Calculated properties

[optB88-vdW//r2SCAN+rVV10] hydroxylated monoclinic ZrO2 (-111) surface with a bridging OH density of 4.5 nm⁻², reaction [C4H10O3P]H* + Ru(EtCp)2 → [C4H10O3P]Ru(EtCp)* + EtCpH (Ru(EtCp)2 = bis(ethylcyclopentadienyl)ruthenium) at a full inhibitor layer of butylphosphonic acid (bound by BuPO3H2 + OH* → PC4H10O3* + H2O; 4.5 per nm²), less one molecule per cell,, 1.33 nm² cell (remark: not checked against measurements; the reference layer relaxed to a lower form): reaction energy before product desorption, relative to the separated reactants = 0.50 eV, ΔE, separated reactants → separated products = 1.71 eV
[rev-vdW-DF2] Al adatom on bare TiN(100) (remark: the same calculation in r2SCAN+rVV10 missed its lab check on barriers): minimum activation energy for surface diffusion by hopping = 0.555 eV
[r²SCAN] amorphous form of InGaZnO4, Ga atom (bonded to 5 O; to 6 O without the defect; 2.49 Å from the defect) at an O vacancy holding one H (charge -1; as H on metal; the missing O was bonded to 1 In and 3 Ga; nearest metals Ga at 2.0 Å, Ga at 2.2 Å, Ga at 2.5 Å, In at 2.5 Å and In at 2.9 Å) (remark: not checked against measurements; a learned potential made the glass; metals trap two of the electrons, and in HSE06 such forms are almost never as stable as charge +1; without the cell's charged background, about 0.2 eV higher per unit of positive charge; with the core hole its sign may differ): initial-state contribution to the Ga 1s binding energy shift from the average over Ga atoms in the defect-free film = 0.41 eV, initial-state ΔBE(Ga 1s) vs. the same atom without the defect = 0.26 eV
[r2SCAN with half a core hole] amorphous In-Zn oxide (In:Zn = 1:1), O atom (neighbours In at 2.11 Å (which has 5 O), In at 2.13 Å (6 O), In at 2.22 Å (5 O)), defect-free, quenched sample 4, 1 eV broadening, energy scale calibrated to ZnO's measured peak (remark: such values missed their lab check; a learned potential made the glass): X-ray absorption onset E_onset at the O K edge (0.25 Mb criterion) = 531.09 eV, O K-edge XAS centroid (528–548 eV) = 538.10 eV, O K-edge XANES peak energy (peak 1 of 4) = 532.8 eV, O K-edge photoabsorption peak location (no. 2 of 4) = 536.1 eV, energy of the 3rd of 4 peaks in the O K-edge XAS spectrum = 540.6 eV, 4th peak energy in O K-XANES (of 4 peaks) = 543.7 eV
[r²SCAN] zinc- and tungsten-codoped wurtzite GaN, with 12.5% and 4.17% of cation sites occupied, respectively, stress-free, one quasi-random Ga40Zn6W2N48 cell (remark: the same calculation in HSE06 missed its lab check): calculated energy band gap (counting any defect levels) = 1.23 eV
[one-shot HSE06 on r2SCAN+rVV10 orbitals and geometries] substrate-free Hf0.5Zr0.5O2 film with a thickness of 8 cation layers, cut parallel to the (011) plane of the polar Pca21 crystal, polar axis c, Hf and Zr in alternate planes, with 2 × (OH⁻ added on the positive face and H⁺ added on the negative face) per 37 Å² cell (remark: not checked against measurements; sensitive to the arrangement of H; the k-mesh can miss a band edge): surface ionization energy at the positive end of the polarization = 6.80 eV, ionisation potential at the negatively polarised face = 5.95 eV, E_ea (positively polarised face) = 1.94 eV, χ (P⁻ surface) = 1.08 eV, calculated energy band gap (counting any surface states) = 4.87 eV
[rev-vdW-DF2] In in place of one Si atom in the top plane of the Si-terminated MnP-type RhSi(011) surface, axes b < a < c: z(In) − z(top atoms of clean surface) = 0.64 Å, off-center displacement of In = 0.64 Å, shortest In–Rh distance = 2.69 Å, shortest In–Si distance = 2.86 Å, Bader charge on In = 0.49 e, largest atomic displacement in the host lattice = 0.14 Å
[r²SCAN] tetragonal (P42/nmc) Hf0.5Zr0.5O2 with Y on 12.5% of the cation sites and compensating vacancies on 3.12% of the O sites, clamped to the polar phase's (001) plane at -2% biaxial strain, in its own lowest orientation, one quasi-random Hf14Zr14Y4O62 cell (remark: not checked against measurements; the tetragonal cell is distorted, and is tetragonal only on average): shortest pseudocubic lattice parameter = 4.988 Å, intermediate pseudocubic lattice parameter = 5.167 Å, long-axis lattice parameter of the pseudocubic cell = 5.207 Å
[scalar-relativistic PBE0] isolated system of one neutral technetium atom and one neutral platinum atom, lowest electronic state found, head-on collision, by centre-of-mass energy (remark: not checked against measurements): classical turning point at 300 eV = 0.961 Å, classical turning point at 1000 eV = 0.730 Å, classical turning point at 3000 eV = 0.535 Å
[ωB97X-D3(BJ)] the gas-phase protolysis SiF4 + HCl → SiClF3 + HF: length of the newly formed Si–Cl bond in the first product = 2.00 Å, Mayer bond order of the new Si-Cl bond in the first product = 1.28, Hirshfeld partial charge on the Si atom of the first product = 0.59 e, d(H–F) of the new bond in the second product = 0.93 Å, second-product Mayer bond order for the newly created H–F bond = 0.97
[rev-vdW-DF2//r2SCAN+rVV10] SOCl2 on hydroxylated α-cristobalite SiO2(101) with 4.9 Q3 silanols per nm², coverage 0.61 per nm², intact (remark: the same calculation in r2SCAN+rVV10 missed its lab check): adsorption energy (negative if bound) = -0.44 eV
[HSE06] N on O's site in amorphous In2O3, mean over 8 sites with 4 In around the replaced O (remark: a learned potential made the glass; not checked against measurements, and a related check on crystals missed; a single hole may be bound too weakly): donor ionization energy (+1/0) = 0.07 eV, (0/-1) charge transition level below the CBM = 0.53 eV, (+1/0) charge transition level above the VBM = 1.93 eV, acceptor ionization energy (0/-1) = 1.46 eV